Relaxed structures from a DFT study of a regular Si-O bond near the interface of amorphous Al2O3 on amorphous SiO2

They can include metastable forms and reference structures, such as a clean host or a free molecule. Learned potentials proposed many of the starting structures, and made any amorphous part.

A reaction's end (Al52FHO148Si35), relaxed in HSE06:
237
Lattice="11 0 0 0 11 0 0 0 24.3453" pbc="T T T"
Al 5.365 1.01 0.127
Al 2.369 8.426 0.064
Al 2.496 2.906 0.159
O 2.875 6.339 0.227
Si 7.112 7.421 0.278
O 1.034 1.959 0.378
Si 8.875 5.152 0.435
O 4.168 8.732 0.359
O 4.081 2.166 0.513
Al 5.977 4.829 0.612
O 2.345 10.301 0.615
Al 0.836 0.224 0.771
Al 10.504 2.806 0.869
O 9.462 1.509 1.217
O 7.625 4.356 1.162
O 6.05 6.551 1.202
Al 9.839 7.757 1.245
O 8.083 8.305 1.274
Al 3.809 10.04 1.613
O 5.132 0.203 1.735
O 9.546 6.034 1.654
O 1.86 8.004 1.711
O 2.629 3.679 1.786
Al 2.38 6.326 1.955
O 5.42 4.107 2.096
Al 4.164 2.939 2.196
O 10.909 3.544 2.418
O 0.599 10.864 2.524
Al 8.502 1.263 2.595
O 10.513 8.521 2.613
O 7.483 10.836 2.798
Al 5.424 6.777 2.945
Al 7.405 9.093 2.856
Al 1.247 9.195 2.89
Al 7.118 4.111 3.017
Al 10.31 5.144 3.007
O 1.184 5.531 2.955
O 5.803 8.457 2.978
O 7.074 2.27 3.101
Al 1.511 3.682 3.209
O 3.678 6.437 3.203
O 3.059 9.887 3.189
Al 5.915 0.862 3.269
O 4.401 1.985 3.648
O 8.746 4.39 3.698
Al 0.305 0.874 3.944
O 1.637 1.999 3.919
O 6.351 5.604 3.944
O 9.585 1.357 3.998
O 8.388 8.386 4.103
O 10.164 6.26 4.342
Al 10.191 7.989 4.35
O 2.753 4.067 4.451
O 0.969 8.552 4.529
Al 3.852 10.292 4.7
O 5.537 10.837 4.688
Al 3.022 5.752 4.795
Al 3.137 2.338 5.014
Al 9.4 2.365 5.446
O 10.854 3.318 5.44
Al 9.126 5.181 5.363
O 0.231 10.894 5.474
O 2.975 0.533 5.616
O 3.553 8.802 5.623
O 4.394 5.708 5.835
Al 6.21 5.932 5.774
Al 7.886 8.206 5.813
O 7.991 6.38 6.018
Al 1.868 8.328 5.982
O 8.361 3.644 6.072
O 1.985 6.586 6.135
O 7.971 10.033 6.117
Al 6.503 0.029 6.23
O 6.101 7.723 6.168
O 9.829 8.335 6.2
Al 9.685 10.422 6.469
Al 1.576 0.154 6.606
O 6.562 1.665 6.613
O 3.502 2.956 6.715
O 10.288 5.476 6.747
O 9.483 1.226 6.77
Al 4.726 8.519 6.892
O 6.076 4.583 7.024
Al 10.964 3.921 7.056
Al 7.098 3.168 7.168
Al 4.316 4.542 7.281
O 5.591 9.994 7.252
O 1.685 9.514 7.358
Al 9.812 6.908 7.636
O 1.244 1.458 7.719
O 1.531 4.226 7.718
Al 1.829 5.939 7.856
O 10.115 10.475 8.211
Al 2.491 2.795 8.296
O 3.533 5.878 8.338
Al 10.492 1.312 8.363
O 10.105 3.109 8.401
O 0.459 6.96 8.47
O 8.766 8.121 8.539
O 3.999 8.751 8.523
O 8.707 5.697 8.77
O 7.334 3.322 8.964
O 4.227 3.629 9.002
Al 2.44 9.397 9.012
Al 5.703 9.607 8.992
Al 8.924 9.714 9.256
O 7.307 10.375 9.316
Al 8.96 4.047 9.371
Al 7.735 7.004 9.412
O 6.209 7.915 9.615
O 5.065 0.137 9.694
Al 5.812 3.666 9.847
O 2.469 10.887 9.928
O 1.903 2.677 9.99
Al 3.705 5.343 10.13
O 10.803 1.038 10.199
O 1.754 5.446 10.175
Al 0.684 6.881 10.247
O 1.902 8.215 10.293
O 5.61 5.306 10.403
Al 6.652 0.658 10.483
O 8.258 1.304 10.785
Al 1.536 1.156 10.883
O 9.75 4.171 10.924
O 9.439 9.928 10.884
O 5.906 2.443 11.128
O 7.777 6.777 11.144
O 3.998 6.878 11.122
Al 4.027 10.859 11.075
Si 9.576 0.485 11.198
Al 5.851 6.984 11.219
O 10.321 7.301 11.174
Al 1.524 3.931 11.287
Si 2.937 8.005 11.604
O 3.323 4.158 11.697
O 3.706 9.344 11.844
O 5.815 10.944 11.933
O 3.162 1.052 12.05
Si 9.053 7.133 12.137
F 1.082 10.474 12.144
O 0.911 2.341 12.246
O 7.597 4.005 12.3
Si 9.17 4.353 12.425
Si 6.43 2.985 12.617
O 0.924 4.973 12.591
O 9.918 0.794 12.743
O 2.006 7.409 12.766
O 6.006 7.775 12.785
O 9.261 5.825 13.05
H 1.41 10.598 13.046
O 8.568 8.297 13.142
Si 10.707 2.07 13.338
Si 3.708 4.059 13.288
O 5.306 3.885 13.358
Si 6.085 0.261 13.495
O 6.844 1.705 13.519
O 9.777 3.345 13.502
Si 1.652 6.009 13.55
Si 3.275 1.166 13.672
Si 7.069 8.429 13.792
O 3.11 2.725 14.029
O 3.08 5.345 14.043
O 6.863 10.027 14.129
O 4.645 0.517 14.2
O 2.085 0.232 14.322
O 0.694 6.434 14.756
O 0.101 1.709 14.86
O 7.021 7.732 15.251
Si 1.065 0.644 15.56
O 0.33 10.352 16.125
Si 0.005 6.526 16.191
O 9.819 5.449 16.432
O 10.376 8.001 16.427
O 1.915 1.336 16.714
Si 6.867 7.842 16.845
Si 10.719 9.347 17.24
O 1.16 6.269 17.275
O 5.412 7.275 17.267
O 7.099 9.417 17.293
O 7.818 6.74 17.547
O 8.15 1.199 17.55
O 1.703 3.729 17.665
Si 8.856 5.53 17.74
O 8.202 4.027 17.918
O 3.191 8.257 17.909
O 9.466 10.015 17.977
Si 7.975 10.603 18.03
Si 1.904 2.197 18.068
Si 1.866 5.221 18.253
O 3.43 5.645 18.281
Si 4.223 7.07 18.304
O 0.725 9.005 18.44
Si 8.019 2.53 18.54
O 3.328 1.99 18.804
O 9.755 6.063 18.987
Si 2.224 8.975 18.974
O 0.78 1.626 19.111
O 6.539 2.299 19.189
O 2.703 10.482 19.165
O 7.315 10.787 19.51
O 1.112 5.228 19.695
O 9.075 2.428 19.788
Si 3.36 0.761 19.861
O 4.706 7.236 19.858
Si 6.361 0.964 20.11
O 4.863 0.41 20.192
Si 10.671 5.723 20.28
O 2.348 8.134 20.353
Si 0.812 1.365 20.731
O 2.39 1.165 21.116
O 9.712 4.683 21.055
Si 3.664 7.518 21.075
Si 9.617 3.106 21.17
O 10.933 0.132 21.26
O 10.998 6.795 21.411
O 0.144 2.636 21.453
O 6.659 1.353 21.617
O 3.361 6.202 21.945
O 4.32 8.624 22.05
O 9.956 8.961 22.09
O 8.662 2.741 22.412
Si 10.103 10.499 22.516
Si 0.018 7.856 22.616
O 8.642 0.148 22.723
Si 7.735 1.473 22.794
O 1.526 8.337 22.933
O 2.49 4.07 23.271
Si 3.421 5.37 23.327
Si 5.046 9.16 23.356
O 5.116 10.731 23.368
O 6.455 8.377 23.545
O 4.953 4.92 23.619
O 7.985 6.235 23.907
O 10.841 10.533 23.931
O 6.896 1.722 24.147
O 10.473 7.384 24.062
O 9.967 4.157 24.243

A reaction's end (Al52FHO148Si35), relaxed in HSE06:
237
Lattice="11 0 0 0 11 0 0 0 24.3453" pbc="T T T"
Al 2.37 8.452 0.034
Al 5.353 1.029 0.119
Al 2.495 2.935 0.126
O 2.877 6.372 0.203
O 1.03 1.99 0.333
Si 7.116 7.467 0.253
O 4.167 8.76 0.332
Si 8.877 5.201 0.41
O 4.08 2.197 0.486
Al 5.98 4.876 0.585
O 2.344 10.333 0.571
Al 0.833 0.253 0.718
Al 10.502 2.846 0.822
O 7.626 4.393 1.124
O 9.46 1.548 1.167
O 6.056 6.595 1.178
Al 9.837 7.794 1.234
O 8.084 8.352 1.25
O 9.52 6.077 1.645
Al 3.798 10.069 1.58
O 5.119 0.226 1.725
O 2.635 3.72 1.747
O 1.865 8.045 1.687
Al 2.381 6.366 1.931
O 5.421 4.158 2.069
Al 4.171 2.982 2.157
O 10.909 3.572 2.38
Al 8.49 1.306 2.539
O 0.598 10.907 2.47
O 10.508 8.569 2.593
Al 7.407 9.133 2.837
O 7.479 10.876 2.768
O 1.176 5.565 2.908
Al 5.433 6.813 2.922
Al 1.24 9.241 2.855
Al 7.119 4.147 2.985
Al 10.312 5.177 2.971
O 5.806 8.494 2.968
O 7.07 2.31 3.062
Al 5.921 0.899 3.246
Al 1.515 3.725 3.164
O 3.684 6.474 3.181
O 3.055 9.923 3.159
O 4.42 2.034 3.61
O 8.75 4.415 3.666
Al 0.294 0.945 3.864
O 9.573 1.411 3.938
O 1.655 2.039 3.855
O 6.362 5.643 3.921
O 8.387 8.433 4.09
O 10.157 6.298 4.302
Al 10.194 8.027 4.328
O 2.753 4.111 4.411
O 0.977 8.587 4.489
Al 3.872 10.327 4.656
O 5.553 10.882 4.684
Al 3.056 5.784 4.775
Al 3.16 2.389 4.958
Al 9.111 5.215 5.316
Al 9.412 2.394 5.401
O 10.891 3.304 5.409
O 0.214 10.963 5.388
O 3.002 0.596 5.542
O 3.599 8.836 5.579
O 4.424 5.708 5.816
Al 6.227 5.964 5.76
Al 7.895 8.24 5.803
Al 1.904 8.383 5.918
O 8.364 3.66 6.033
O 7.997 6.417 5.986
O 2.033 6.641 6.104
O 7.968 10.062 6.121
Al 6.497 0.05 6.243
O 6.105 7.748 6.186
O 9.841 8.379 6.174
Al 9.693 10.456 6.425
Al 1.571 0.259 6.478
O 9.495 1.261 6.73
O 6.561 1.678 6.657
O 3.539 2.99 6.666
O 10.279 5.479 6.676
Al 4.718 8.548 6.896
Al 10.992 3.949 7.008
O 6.127 4.616 7.018
Al 7.127 3.186 7.167
O 1.721 9.642 7.199
Al 4.374 4.545 7.262
O 5.61 10.001 7.294
Al 9.842 6.882 7.625
O 1.283 1.498 7.684
O 1.567 4.251 7.655
Al 1.886 5.951 7.806
O 10.125 10.527 8.169
Al 10.527 1.35 8.309
Al 2.541 2.849 8.253
O 3.585 5.877 8.324
O 10.134 3.138 8.362
O 0.474 6.813 8.44
O 8.802 8.116 8.528
O 3.919 8.771 8.516
O 8.711 5.694 8.728
Al 2.394 9.599 8.867
O 7.362 3.311 8.978
O 4.284 3.597 8.961
Al 5.739 9.574 9.022
Al 8.998 9.706 9.229
Al 8.987 4.061 9.341
Al 7.771 7 9.409
O 7.364 10.313 9.399
O 6.211 7.875 9.613
O 1.111 8.771 9.745
O 5.097 0.063 9.753
O 2.51 0.003 9.921
Al 5.825 3.614 9.87
O 1.98 2.845 9.964
Al 3.734 5.398 10.125
O 10.895 1.106 10.162
O 1.855 5.55 10.211
Al 0.731 7.017 10.232
H 0.548 9.343 10.293
O 5.583 5.264 10.422
Al 6.696 0.579 10.564
Al 1.643 1.357 10.821
O 9.716 9.896 10.799
O 8.329 1.165 10.948
O 9.721 4.122 10.914
O 10.222 7.184 11.049
O 5.947 2.354 11.14
O 7.742 6.676 11.138
Al 4.004 10.783 11.103
Si 9.742 0.451 11.188
O 4.017 6.888 11.206
Al 5.882 6.923 11.227
Al 1.629 4.095 11.378
F 1.615 7.693 11.734
O 3.387 4.11 11.853
O 3.592 9.315 11.925
O 5.818 10.827 11.962
O 3.06 0.901 12.106
Si 9.051 7.008 12.109
O 0.997 2.496 12.208
Si 3.184 7.843 12.221
O 7.571 3.922 12.343
Si 9.145 4.247 12.413
O 10.31 0.66 12.683
Si 6.444 2.857 12.663
O 1.166 5.198 12.702
O 5.998 7.721 12.808
O 9.287 5.716 13.036
O 8.576 8.182 13.11
Si 10.865 2.051 13.316
O 9.777 3.202 13.437
Si 3.73 3.816 13.439
Si 6.105 0.124 13.524
O 6.868 1.564 13.539
O 5.334 3.691 13.468
Si 3.241 0.895 13.742
O 2.879 7.252 13.662
Si 7.104 8.329 13.817
Si 1.925 5.912 13.916
O 3.151 2.45 14.097
O 6.943 9.926 14.143
O 4.653 0.278 14.207
O 3.103 4.912 14.439
O 2.104 0.024 14.474
O 0.256 1.753 14.838
O 0.791 6.367 14.944
O 7.062 7.645 15.28
Si 1.076 0.594 15.595
O 0.145 10.438 16.181
Si 0.017 6.518 16.326
O 9.819 5.441 16.502
O 10.387 7.999 16.492
O 1.915 1.272 16.774
Si 6.861 7.779 16.877
O 5.4 7.189 17.254
O 7.063 9.362 17.322
Si 10.672 9.368 17.295
O 1.107 6.271 17.477
O 8.144 1.138 17.612
O 7.809 6.7 17.618
O 1.655 3.693 17.71
Si 8.846 5.485 17.802
O 8.201 3.976 17.942
O 3.168 8.178 17.865
Si 1.871 2.156 18.103
O 9.404 9.923 18.102
Si 7.927 10.544 18.095
O 3.414 5.584 18.346
Si 4.207 7.011 18.297
Si 1.846 5.16 18.356
O 0.752 9.091 18.443
Si 8.012 2.487 18.58
O 3.277 1.995 18.889
Si 2.258 8.964 18.93
O 0.736 1.543 19.111
O 9.737 5.984 19.066
O 2.846 10.436 19.092
O 6.519 2.279 19.204
O 7.231 10.75 19.555
O 9.05 2.406 19.847
O 1.1 5.116 19.802
O 4.709 7.243 19.837
Si 3.342 0.725 19.893
Si 6.338 0.973 20.163
O 4.835 0.469 20.328
O 2.35 8.141 20.324
Si 10.661 5.652 20.355
Si 0.756 1.296 20.728
O 2.31 1.002 21.129
Si 3.669 7.54 21.051
O 10.78 0.136 21.25
Si 9.639 3.055 21.224
O 9.691 4.639 21.158
O 0.186 2.619 21.437
O 0.008 6.757 21.444
O 6.705 1.413 21.641
O 3.364 6.231 21.927
O 4.322 8.654 22.02
O 9.933 8.917 22.096
O 8.78 2.615 22.509
Si 10.03 10.456 22.526
Si 0.028 7.845 22.619
O 8.543 0.025 22.79
Si 7.748 1.423 22.851
O 1.529 8.362 22.903
O 2.493 4.1 23.242
Si 3.422 5.4 23.305
Si 5.042 9.192 23.328
O 5.107 10.764 23.347
O 6.454 8.417 23.518
O 4.956 4.953 23.595
O 7.991 6.286 23.88
O 10.82 10.532 23.912
O 10.512 7.387 24.079
O 6.9 1.715 24.189
O 9.98 4.221 24.221
